formula & space group & system & functional & remark & result \\
\hline
ThNAt & P4/nmm & two-dimensional structure, 1 monolayer & r2SCAN+D3(BJ) & - & hole mass (harmonic mean over directions) 0.429 m_e \\
Ni11AsSi4 & Amm2 & close pair & r2SCAN & - & density of states within about 0.4 eV of the Fermi level 0.648 states/eV per atom; interaction energy of the pair (negative for attraction) 0.200 eV \\
Pt$_{2}$TiScCa & I$\bar{4}$m2 & (100) slab, 13.1-Å-thick slab & HSE06 & - & work function 3.28 eV \\
D022 VPd3 & I4/mmm & Sn substituting for Pd (site 2 of 2), 1 in 24 & OFR2 & - & density of states within about 0.4 eV of the Fermi level 0.816 states/eV per atom; spin polarisation near the Fermi level 47.56 %; net spin moment of the cell 9.897 μB; largest spin moment on one atom 1.265 μB \\
CoIrTi$_{6}$ & I4/mmm & (100) slab, 4.3-Å-thick slab & r2SCAN & - & magnetic moment 0.14 μB/atom \\
Lu$_{4}$B$_{3}$C$_{4}$ & P2/m & neutral vacant carbon site (Va$_{\mathrm{C}}$) (site 1 of 2), 44-atom supercell & HSE06 & - & density of states within about 0.4 eV of the Fermi level 0.163 states/eV per atom \\
NiLa$_{2}$GeO$_{6}$ & C2/m & - & r2SCANh & not the ground state & computed widest gap near the Fermi level 3.846 eV; computed gap between filled and empty levels 3.846 eV; largest spin moment on one atom 1.724 μB \\
WTe$_{2}$ & P$\bar{6}$m2 & two-dimensional structure, 1 monolayer & rev-vdW-DF2 & - & electron affinity 3.77 eV \\
AlRu$_{6}$Zr$_{5}$ & Immm & neutral vacant zirconium site (Va$_{\mathrm{Zr}}$) (site 3 of 3), 24-atom supercell & MS0 & - & density of states within about 0.4 eV of the Fermi level 0.533 states/eV per atom \\
W$_{3}$Ta$_{2}$ & R$\bar{3}$m & (11$\bar{2}$0) slab, 9.0-Å-thick slab & r2SCAN & - & surface energy 3.21 J/m2 \\
CoRu$_{5}$ & R32 & neutral vacant cobalt site (Va$_{\mathrm{Co}}$), 24-atom supercell & r2SCAN & - & density of states within about 0.4 eV of the Fermi level 0.982 states/eV per atom \\
In$_{2}$Pd$_{3}$La & P6$_{3}$/mmc & neutral lanthanum self-interstitial (La$_{\mathrm{i}}$), 36-atom supercell & r2SCAN & - & largest shift of a host atom 0.562 Å \\
AuScOSe & P2$_{1}$ & - & PBEsol & - & lattice constant a 5.431 Å; lattice constant b 5.423 Å; lattice constant c 10.52 Å \\
As$_{2}$S$_{2}$Se & P2$_{1}$/c & two-dimensional structure, 1 monolayer & LDA & - & ionization potential 5.81 eV \\
ordered In$_{0.75}$Al$_{0.25}$As$_{0.75}$Sb$_{0.25}$ & Pmm2 & neutral antisite aluminum on the antimony sublattice (Al$_{\mathrm{Sb}}$), 32-atom supercell & optB88-vdW & doubtful: the moment doesn't fit the electron count, so bands are partly filled on this k-mesh & net spin moment of the cell 0.903 μB; largest spin moment on one atom 0.220 μB \\
ordered In$_{0.5}$Ga$_{0.25}$Al$_{0.25}$Sb & Pm & neutral vacant aluminum site (Va$_{\mathrm{Al}}$) (site 2 of 2), 32-atom cell, μ$_{i}$ = μ$_{i}$(pure element) & PBEsol & doubtful & formation energy 2.05 eV \\